First-principles data

NaCu3S3 (P-31m)
functional: r²SCAN
volume: 18 A^3/atom

Zn3InGaO6 (R3m)
functional: Boltzmann equation in the hybrid HSE06
relative weight of the Wigner coherence term in κ_lat at room temperature (BTE with the HSE06 hybrid functional): 1.02 %
ratio of the largest to the smallest principal lattice thermal conductivity at room temperature calculated with the HSE06 hybrid functional: 1.82
HSE06 lattice thermal conductivity along the least conductive direction at room temperature: 15.83 W/m·K
HSE06 average phonon linewidth-to-frequency ratio at room temperature: 1.3 %
average lattice thermal conductivity at room temperature from the Boltzmann transport equation (HSE06): 24.46 W/m·K

Ga2Se5 (C2/m)
functional: an independent-particle absorption spectrum (r2SCAN, shifted to HSE06's gap)
calculated absorption onset offset E_onset − E_g: 0.49 eV
optical anisotropy Δn (589 nm): 1.704
n(589 nm): 3.89

(310)-oriented spinel Lu2MgS4 surface
functional: r²SCAN
E_surf: 0.8 J m-2

CaGaP (Pnma)
functional: r2SCAN+rVV10
net magnetization: 0.0 μB per atom

CaCd3O4 (Imm2), (100) surface
functional: r²SCAN
E_surf: 0.9 J m-2

Ga2SbP (I-42d)
functional: HSE
calculated direct gap E_g^dir: 1.58 eV
crystallographic density D_x: 5.01 g cm⁻³
energy relative to competing phases: 39 meV atom⁻¹

MgCdZn2Te4 (I-4)
functional: r²SCAN
ΔE_f: -0.7 eV/atom

orthorhombic MgGeN2 (Pna21)
functional: r2SCAN with independent particles and HSE06's gap, at long wavelengths
independent-particle birefringence Δn in the long-wavelength limit: 0.022
n(0) (IPA): 2.09

Y2RuGa4Ge2 (I4/mmm)
functional: r²SCAN
net magnetization: 0.0 μB per atom

(101)-oriented Be5Te3Se2 surface (C2)
functional: r2SCAN+rVV10
ionization potential: 5.8 eV

spinel-type Fe2AlO4
functional: r2SCAN+U
maximum local magnetic moment: 3.77 μ_B
saturation magnetization: 0.00 T
E(lowest non-FM order) − E(FM): -4 meV per magnetic atom

RbPbIO6 (P6_322)
functional: r2SCANh
calculated E_g: 3.0 eV

ZnGaAlTe4 (I-4), (110) surface
functional: r²SCAN
remark: may be polar
E_surf: 0.5 J m-2

(10-10)-oriented ZnAl2 surface (P-3m1)
functional: r²SCAN
WF: 4.3 eV

ZrFe3Ge2 (Pmmn), wavelength: 633, thickness: 10
functional: r²SCAN
color coordinate b*: 3
CIELAB chroma: 3
solar absorptance of a flat surface: 44 %
visible light transmittance of a film 10 nm thick: 25 %
hyperbolic window width ΔE: 0.00 eV
difference in reflectivity between polarization directions at a wavelength of 633 nm: 2 points

ScCrSbO6 (Cc)
functional: r2SCAN+U
net magnetization: 0.2 μB per atom

SBTi (Cmc2_1)
functional: r2SCAN with independent particles and HSE06's gap, at 589 nm
birefringence Δn at 589 nm for a photon energy below the direct gap: 0.067
refractive index at 589 nm (for photon energies below the direct gap): 2.38

NaSrHfTaO6 (Pc)
functional: r2SCAN with the gap of HSE06, with independent particles
max. principal optical refractive index extrapolated to zero photon energy: 2.00
single-oscillator energy E_0: 9.2 eV

Sr3RuO6 (P2_1/c)
functional: r²SCAN
crystallographic density D_x: 5.25 g cm⁻³
energy relative to competing phases: 25 meV atom⁻¹
energy of cohesion: 5.20 eV/atom
electronic DOS g(E_F): 0.36 per eV per atom

Ho2TeSe2 (Immm)
functional: HSE
crystallographic density D_x: 6.47 g cm⁻³
energy relative to competing phases: 12 meV atom⁻¹

chalcopyrite silver thioaluminate
functional: r2SCAN+rVV10
net magnetization: 0.0 μB per atom

Eu2RhH6 (Fm-3m)
functional: r²SCAN
ΔE_f: -0.6 eV/atom

Tb2FeCo2 (Immm)
functional: r²SCAN
shear modulus G: 24 GPa
modulus of elasticity: 66 GPa